Calculated properties

| Formula | Symmetry | Theory | Remark | ΔEf [eV atom⁻¹] |
|---|---|---|---|---|
| Zr3NbZn2 | P4/mmm | DFT-PBEsol | - | -0.18 |
| Mg5Sr | F-43m | DFT-HSE06 | doubtful: it includes the strain energy of another functional's geometry | 0.00 |
| PdIn2F6 | Fm-3m | SevenNet-l3i5 (machine-learned potential) | - | -1.60 |
| InCa2KBr6 | R3 | DFT-PBEsol | - | -1.82 |
| MgCd4Te5 | R3m | DFT-PBEsol | - | -0.47 |
| NiSr2I6 | C2/m | DFT-HSE06 | doubtful: it includes the strain energy of another functional's geometry | -1.47 |
| Ir3Ru3Ti3Cd2Mg | Imm2 | optB88-vdW | doubtful: it includes the strain energy of another functional's geometry | -0.40 |
| Sn6CSi3 | R3m | PET-OMAD-S (machine-learned potential) | - | 0.34 |